r²SCAN run on body-centered tetragonal In finished: (ρλ)_ab = 7.484 10⁻¹⁶ Ω m², ρ × λ parallel to the c axis = 7.144 10⁻¹⁶ Ω m²
PBEsol run on Mg3Pt2Ag [P4/mmm] finished: (ρλ)_ab = 13.43 10⁻¹⁶ Ω m², ρ × λ parallel to the c axis = 10.00 10⁻¹⁶ Ω m², Hill-averaged Poisson ratio = 0.306, v_L (polycrystal) = 4.120 km s⁻¹, polycrystalline transverse sound velocity = 2.176 km s⁻¹, θ_D from the mean sound velocity = 286.6 K